Computed values

Task: estimate the MS0 result for AuSbTe (C2/m).
Answer: volume 25 Å3/atom